We ran rev-vdW-DF2 on cyclo[CCHCHCHCH] adsorbed on N-terminated ε-TaN(10-11) and found that its minimum adsorbate–surface C–Ta distance is 2.25 Å, its longest intra-adsorbate C-C bond length is 1.47 Å and its longest C–H bond in the adsorbed species is 1.10 Å.